DFT results

LaAu4Sn (F-43m) by RPA@r2SCAN -> formation enthalpy -0.41 eV atom⁻¹
Cu7Sb (Fm-3m, No. 225) by DFT-r2SCAN -> formation enthalpy 0.10 eV atom⁻¹
Pd2Pt5Hg (I4/mmm, No. 139) by DFT-PBEsol -> formation enthalpy 0.00 eV atom⁻¹
CaSr3O4 (Pm-3m, No. 221) by DFT-r2SCAN -> formation enthalpy -3.00 eV atom⁻¹
B6NP5 (Pmm2, No. 25) by PET-MAD-S 1.6 (machine-learned potential) -> formation enthalpy -0.42 eV atom⁻¹
CoNi2Si3 (P4/mmm) by WC (remark: doubtful: it includes the strain energy of another functional's geometry) -> formation enthalpy -0.42 eV atom⁻¹
RuV5Si2 (P-4m2, No. 115) by DFT-HSE06 (remark: doubtful: it includes the strain energy of another functional's geometry) -> formation enthalpy -0.71 eV atom⁻¹
AgNaF3 (Pm-3m, No. 221) by SevenNet-0 (machine-learned potential) -> formation enthalpy -1.66 eV atom⁻¹
SrCa3Mg4 (P4/mmm) by mBEEF -> formation enthalpy -0.05 eV atom⁻¹
Ag5Ti2 (I4/mmm, No. 139) by DFT-r2SCAN -> formation enthalpy -0.03 eV atom⁻¹
WTaS2Se2 (R3m, No. 160) by rMS-RPBEl (remark: doubtful: it includes the strain energy of another functional's geometry) -> formation enthalpy -0.66 eV atom⁻¹
Ir2Rh4Al3Ga3 (Pmmm) by DFT-r2SCAN -> formation enthalpy -0.88 eV atom⁻¹
Ga2AuAgSm (P4/nmm, No. 129) by DFT-r2SCAN -> formation enthalpy -0.50 eV atom⁻¹
CuSrF4 (I4/mcm, No. 140) by DFT-r2SCAN -> formation enthalpy -3.07 eV atom⁻¹
Rb2InH5 (P4/mmm) by DFT (LDA) -> formation enthalpy -0.27 eV atom⁻¹
ZrSi3C4 (Amm2, No. 38) by RPA@r2SCAN -> formation enthalpy -0.06 eV atom⁻¹
Ge3S4Te2 (P-3m1, No. 164) by r2SCAN+rVV10 -> formation enthalpy -0.15 eV atom⁻¹
AlCaBr6 (Fm-3m, No. 225) by DFT (LDA) -> formation enthalpy -1.50 eV atom⁻¹
Ag2Pd5Se (I4mm, No. 107) by DFT-HSE06 -> formation enthalpy -0.19 eV atom⁻¹
HgGe2SnS4 (Cmmm, No. 65) by PET-OMat-S (machine-learned potential) -> formation enthalpy -0.17 eV atom⁻¹
PtTe (P42/m, No. 84) by MACE-MPA-0 (machine-learned potential) -> formation enthalpy -0.29 eV atom⁻¹
MoWCu2Rh2 (Imm2) by r2SCAN+SOC -> formation enthalpy 0.21 eV atom⁻¹
AgCuSb2S4 (Pmn21, No. 31) by MACE-MPA-0 (machine-learned potential) -> formation enthalpy -0.21 eV atom⁻¹
Al2In3P4As (Imm2, No. 44) by r2SCAN+D3(BJ) (remark: doubtful: it includes the strain energy of another functional's geometry) -> formation enthalpy -0.48 eV atom⁻¹
In3AlAu2Ag10 (Pmmm, No. 47) by MACE-MPA-0 (machine-learned potential) -> formation enthalpy -0.07 eV atom⁻¹
Fe4MnV (F-43m, No. 216) by BEEF-vdW (remark: doubtful) -> formation enthalpy 0.01 eV atom⁻¹
PtTiSnSe6 (P-31c, No. 163) by rev-vdW-DF2 -> formation enthalpy -0.55 eV atom⁻¹
Pt2CoFe (P4/mmm, No. 123) by DFT-r2SCAN (remark: doubtful: it includes the strain energy of another functional's geometry) -> formation enthalpy -0.29 eV atom⁻¹
AlRu4Ti5 (P4/mmm, No. 123) by DFT-HSE06 -> formation enthalpy -0.85 eV atom⁻¹
NpLi4O5 (I4/m, No. 87) by DFT-r2SCAN -> formation enthalpy -2.63 eV atom⁻¹
CoRhV2 (P4/mmm, No. 123) by DFT-HSE06 -> formation enthalpy -0.10 eV atom⁻¹
CrVTiN3 (P3m1) by RPA@PBEsol (remark: not the ground state; doubtful: it includes the strain energy of another functional's geometry) -> formation enthalpy -1.06 eV atom⁻¹